Formula & System & Functional & Remark & Arrhenius activation energy of the reaction from the adsorbed state (250 °C) [eV] & Log10 of the rate constant of the reaction from the adsorbed state in s⁻¹ (250 °C) & Log10 of the reverse rate constant in s⁻¹ (250 °C) & Log10 of the reaction probability per collision (250 °C) \\
\hline
methylated amorphous SiO$_2$ with 2.8 Si-CH$_3$/nm² and 1.4 OH/nm² (model of SiOCH) & reaction O-H* + AlCl3 → O-AlCl2* + HCl, 10 Pa gas pressure, 1.45 nm² cell & transition-state theory on rev-vdW-DF2//r²SCAN+rVV10 & this method missed its lab check on sticking probabilities; a lower path may exist; one patch of a glass that a learned potential made; the slab may have a lower form & 0.56 & 7.4 & 11.9 & 0.0 \\